MACE-MPA-0+D3(BJ) (machine-learned potential) run on trigonal ZrSe₂O₆ (space group P-3m1), +1.5% biaxial strain in the (0001) plane finished: mean atomic volume = 16.3 Å^3/atom
vdW-DF-cx run on stannite ZnCu₂GeTe₄, -0.5% biaxial strain in the (110) plane finished: mean atomic volume = 27.2 Å^3/atom